{"formula": "Ge + Nb system (two neutral atoms in free space)", "case": "lowest electronic state found, classical scattering by the repulsive part of the potential, by centre-of-mass energy", "xc": "scalar-relativistic MP2", "remark": "not checked against measurements", "momentum-transfer cross section (at 100 eV) [Å²]": 4.34, "momentum-transfer cross section (at 300 eV) [Å²]": 2.69, "momentum-transfer cross section (at 1000 eV) [Å²]": 1.45, "momentum-transfer cross section (at 3000 eV) [Å²]": 0.783}
{"formula": "gaseous Mo(OiPr)4", "xc": "ωB97M-V//PBE0-D3(BJ)", "remark": "a ground state's spin is unsure", "ground-state spin multiplicity": 3}
{"formula": "sapphire (Al2O3)", "case": "Ga_Al, charge -1, spin 1/2, about C3 symmetry", "xc": "PBEsol on HSE06 geometries", "remark": "this charge is never the stable one", "net spin on all the Al atoms [electrons]": 0.07, "net spin on all the Ga atoms [electrons]": 0.38, "net spin on all the O atoms [electrons]": 0.56}
{"formula": "polar orthorhombic (Pca21) ZrO2 with Y on 3.12% of the cation sites and Nb on 3.12% of the cation sites", "case": "stress-free, one quasi-random Zr30YNbO64 cell, uniform polarization reversal with the polar and spacer layers swapping roles", "xc": "GGA-PBEsol", "remark": "the same calculation in r2SCAN+rVV10 missed its lab check; another path to the same state is lower; real films switch at far lower fields", "intrinsic coercive field from the path's steepest slope (forward) [MV/cm]": 15.3, "intrinsic coercive field from the path's steepest slope (backward) [MV/cm]": 15.7}